With ωB97X-D3(BJ), we obtain for the gas-phase reaction RuCp2 + Si(OCH3)(OSiH3)3 → Ru(CH3O)Cp + Si(OSiH3)3(cyclo[CHCHCHCHCH]) (second reactant: a molecular model of a methoxy group; surface modeled: silica) a Ru-C distance (reacting bond in the first reactant) of 2.17 Å, a Ru-C Mayer bond order (reacting bond in the first reactant) of 2.44, a Hirshfeld charge on the Ru in the first reactant of 0.30 e, a Si-O distance (reacting bond in the second reactant) of 1.62 Å, a Si-O Mayer bond order (reacting bond in the second reactant) of 1.24 and a Hirshfeld charge on the Si at the reaction site in the second reactant of 0.6 e.

With ωB97X-V, we obtain for the gas-phase ligand exchange Ru(C2H5)Cp(CO)2 + Al(CH3)3 → Ru(C2H5)(CH3)(CO)2 + Al(CH3)2Cp a Ru-C distance (new bond in the first product) of 2.07 Å, a Ru-C Mayer bond order (new bond in the first product) of 1.06 and a Hirshfeld charge on the Ru in the first product of 0.33 e.